cubic TiNbFe₄ in F4̄3m by r2SCAN -> DOS at E_F 0.82 per eV per atom
trigonal Ta₆CN in P3̄1c by r2SCAN -> ρλ along the worst axis 18.2 ×10⁻¹⁶ Ω m²
tetragonal SrAg₂S₂ in I4₁/amd by r2SCAN -> K_0 43 GPa
triclinic C₁₆H₁₂N₂O₄S in P1̄ by r²SCAN+rVV10 -> energy above the convex hull 248 meV atom⁻¹, E_coh per atom 5.21 eV/atom, volumetric mass density 1.62 g/cm^3
cubic Li₄Ag₃CaF₁₂ in Im3̄ by HSE06 -> max abs(m) in Ag atomic spheres 0.61 Bohr magnetons
hexagonal CaCo₃Rh₃As₄ in P6̄m2 by r2SCAN -> bare plasma frequency ω_pl 1.52 eV, square root of the mean-square Fermi velocity 1.75 ×10⁵ m/s, bulk resistivity × electron mean free path 40.5 ×10⁻¹⁶ Ω m², plasma frequency along the direction where it is lowest 1.29 eV, ħω_p (max) 1.63 eV, best-axis ρλ 36.5 ×10⁻¹⁶ Ω m²
triclinic Li₂AgHgF₆ in P1 by r2SCAN -> E_f -2.10 eV/atom
orthorhombic NpCl₃ in Cmcm by r²SCAN+rVV10 -> electron effective mass along c 33 m_0